We ran GGA-PBEsol on La5Pb3Cl (P63/mcm, no. 193) and found that its lattice constant a is 9.611 Å and its lattice constant c is 6.839 Å. We ran r²SCAN on a nitrogen substitutional on oxygen (N_O) (site 2 of 10) in Ta3VO10 (Pm, no. 6) (10% N) and found that its net spin moment of the cell is 1 μB. When AlCu (P-6m2, no. 187) is calculated with rSCAN, the density of states within about 0.2 eV of the Fermi level is 0.221 states/eV per atom and the mean Fermi velocity is 8.583 10⁵ m/s. We ran GGA-PBE on SnSi5Ge6 (P-4m2, no. 115) and found that its bulk modulus is 68 GPa. We ran DFT-LDA on a (001)-oriented film of Ta3Ge2Si4 (about 13 Å thick ({0001} on the underlying hexagonal axes), with Sn for the outermost Si) and found that its work function is 4.43 eV. We ran GGA-PBEsol on a neutral Ni vacancy (site 1 of 2) in Ni2GeSi (P21/m) (32-atom cell, from the pure elements) (remark: doubtful: it includes the strain energy of another functional's geometry) and found that its formation energy is 1.88 eV. Experimentally, undoped Si3N4 (amorphous) has a band gap of 5.0 eV (approximate value). We ran mBJ on a neutral silicon-site vacancy (VSi) in willemite-II trisilicon tetranitride (28-atom cell) and found that its theoretical widest gap near the Fermi level is 3.010 eV and its theoretical gap between filled and empty levels is 1.571 eV. We ran GGA-PBE on ordered In0.75Ga0.25N (P-43m, no. 215) and found that its bulk modulus is 131 GPa. When the (11-20) surface of MgZnO2 (R3m) (6.5 Å film) is calculated with HSE06@PBE, the ionization energy is 7.08 eV. When InP (F-43m) is measured, the surface energy is 0.86 J/m² ((110) face, fracture surface energy). We ran DFT-LDA on a WZ indium monophosphide(10-10) slab (7.1 Å film) and found that its surface energy is 0.67 J/m². When Sc2FeCoO6 (R3) is calculated with PET-OMat-S (machine-learned potential), the shear modulus (Hill average) is 82.87 GPa, the Young's modulus (Hill average) is 214.8 GPa, the elastic constant C11 is 294.2 GPa, the elastic constant C12 is 149.4 GPa, the elastic constant C13 is 111.8 GPa and the elastic constant C33 is 257.6 GPa. We ran MACE-MPA-0 (machine-learned potential) on the (010) surface of Ba3Al2Si2 (Immm) (5.0 Å film) and found that its surface energy is 0.49 J/m². When Mn substituting for Cu (site 1 of 4) in Pt2NiCu9 (P4/mmm) (5.56% Mn) is calculated with DFT-LDA, the density of states within about 0.4 eV of the Fermi level is 0.427 states/eV per atom, the spin polarisation near the Fermi level is -0.33 %, the net spin moment of the cell is 4.145 μB and the largest spin moment on one atom is 3.192 μB. In experiments on Y3NbO7 (Fm-3m), the Young's modulus is 236 GPa. When Y3NbO7 (Cmcm, no. 63) is calculated with SevenNet-0+D3(BJ) (machine-learned potential), the shear modulus (Hill average) is 74.83 GPa, the Young's modulus (Hill average) is 190.5 GPa and the highest zone-centre vibration of the computed cell is 851.8 cm⁻¹. When In2GaAlO6 (R3, no. 146) is calculated with GGA-PBEsol, the volume is 10.6 Å³ per atom. We ran GGA-PBE on an α-hafnium metal(10-10) slab (8.2 Å film) and found that its density of states within about 0.2 eV of the Fermi level is 1.270 states/eV per atom. We ran GGA-PBEsol on CoNiSi2 (Pmc21, no. 26) and found that its formation energy is -0.63 eV per atom. We ran GGA-PBEsol on NbWTi2O8 (Immm, no. 71) and found that its density is 6.359 g/cm³, its mean distance to the nearest neighbour is 1.973 Å, its lattice constant a is 5.800 Å, its lattice constant b is 6.619 Å, its lattice constant c is 6.808 Å and its mean distance from W to its 6 nearest neighbours is 1.991 Å. We ran PET-OMat-S (machine-learned potential) on a sheet of SiH (P-3m1) (1 layer) (remark: doubtful: it includes the strain energy of another functional's geometry) and found that its formation energy is 0.02 eV per atom. When ZrS2 (P-3m1) is measured, the band gap is 1.82 eV. When ZrS2 (P21/c) is calculated with HSE06@PBE, the theoretical band gap is 1.55 eV. We ran GGA-PBE on the (001) surface of B20 MnSi (P213) (6.8 Å film) and found that its work function is 4.29 eV. We ran PBE+D3(BJ) on Ti2Sn2S5Te3 (Pm, no. 6) (remark: doubtful: the average over energy may be far from the value at the Fermi level itself, and can even change the other way) and found that its density of states within about 0.4 eV of the Fermi level is 0.370 states/eV per atom. When a MnCoSi(001) slab (Pnma, no. 62) (13.6 Å film) is calculated with GGA-PBEsol, the density of states within about 0.2 eV of the Fermi level is 0.813 states/eV per atom, the spin polarisation near the Fermi level is -41.94 % and the largest spin moment on one atom is 3.257 μB. When a (010) slab of dicobalt germanide (Co2Ge) (Pnma, no. 62) (7.6 Å film) is calculated with GGA-PBEsol, the work function is 4.84 eV. When the (11-20) surface of RbTlSnF6 (P3m1) (12.4 Å film) is calculated with PET-OMAD-S (machine-learned potential), the surface energy is 0.22 J/m². We ran GGA-PBE on a neutral germanium-site vacancy (VGe) (site 5 of 5) in ordered Ge0.625Si0.375 (P3m1, no. 156) (32-atom cell) and found that its theoretical gap between filled and empty levels is 0.000 eV. We ran r2SCAN0 on Ba4Si3GeO12 (P1, no. 1) and found that its theoretical band gap is 7.07 eV. When a neutral Cu interstitial in Ca6PBiCl6 (P4/mmm) (28-atom cell) is calculated with PBE+D3(BJ), the theoretical widest gap near the Fermi level is 1.865 eV and the theoretical gap between filled and empty levels is 0.000 eV. We ran PET-OMat-S (machine-learned potential) on Sc6B2TlSn (Fm-3m, no. 225) and found that its formation energy is -0.49 eV per atom. When a sheet of SnS2 is calculated with HSE06+D3(BJ), the electron affinity is 5.03 eV. We ran PET-OMAD-S (machine-learned potential) on a boron substitutional on carbon (BC) (next to 6 Hf) in HfNbAlC (P-3m1, no. 164) (1 in 8) and found that its substitution energy is 1.45 eV. We ran r²SCAN on a zirconium substitutional on hafnium (ZrHf) in Hf2CSn MAX phase (6.25% Zr) (remark: doubtful) and found that its density of states within about 0.4 eV of the Fermi level is 0.302 states/eV per atom.